When SnGd4PTe2 [Imma] (ordering with C2/m symmetry, 46% of pairs unlike) is calculated with GGA-PBEsol, the density is 7.767 g/cm³, the mean distance to the nearest neighbour is 2.953 Å, the lattice constant a is 8.487 Å, the lattice constant b is 8.610 Å and the lattice constant c is 12.10 Å.
When bismuth oxide fluoride (BiOF) [P3m1] is calculated with rev-vdW-DF2, the calculated band gap is 1.81 eV. In the lab, BiOF (matlockite (PbFCl) type, P4/nmm) shows a band gap of 3.6 eV.
We ran MACE-MPA-0 (machine-learned potential) on BiLa6SbS6 [Cm] and found that its lowest optical phonon at the zone centre (negative if imaginary) is 30.87 cm⁻¹.
When Ga3Cd [Cmmm] (uniaxial [010] strain of +2%) is calculated with BEEF-vdW, the volume is 21.1 Å³ per atom.